{"formula": "vacancy-ordered double perovskite TiCs₂Br₆", "case": "on the lattice of Cs2ZrBr6", "xc": "LDA", "one-third of the trace of the high-frequency dielectric tensor": 3.754, "isotropically averaged refractive index n(λ → ∞)": 1.938, "birefringence (n_e − n_o)": 0.000}